Simulation summary

[PBEsol] wolframite-type NiWO4, (001) face, 9.8 Å thin film: surface energy = 1.3 J/m²
[PBEsol] Ti4C3N [R-3m], (11-20) surface, 6.0 Å film: work function = 3.6 eV
[rSCAN] hexagonal Lu2O3 (remark: doubtful: it includes the strain energy of another functional's geometry): energy of formation = -3.8 eV per atom [experiment: Lu2O3 (Ia-3): formation enthalpy -452.8 kcal/mol (298 K, combustion calorimetry)]
[PBE+D3(BJ)] Mo4S5SeTe2 [#156], Bi replacing Mo (BiMo) (site 3 of 4), doped with 25% bismuth (remark: doubtful): net spin moment of the cell = 0.130 μB, largest spin moment on one atom = 0.033 μB